DFT results

[TM] CaAuAl2 (Cmcm), Pb substituting for Al, 1 in 16 (remark: doubtful: it includes the strain energy of another functional's geometry): substitution energy E_sub = 0.5 eV
[HISS] Rh3Pu (Pm-3m), (111) surface, 6.8 Å film (remark: doubtful: the cells may be in different spin or electronic states, so their differences needn't come from the stated change): N(E) within ~0.2 eV of EF = 0.711 states/eV per atom